Q: What does LAK on r²SCAN geometries give for an In atom (with a share of the trapped electrons; neighbours O at 2.14, 2.18, 2.29 and 2.54 Å; nearest metal In at 2.86 Å; 1.94 Å from the defect) at an O vacancy (charge 0; the missing O was bonded to 3 In; nearest metals In at 1.9 Å, In at 2.1 Å, In at 2.4 Å, Ga at 3.3 Å and Ga at 3.6 Å) in a-InGaZnO4 (low density, 4.75 g/cc) (remark: such values missed their lab check, which had only other elements; a learned potential made the glass)?
A: The QCC C_Q for In-115 is -395 MHz and the η (EFG) is 0.60.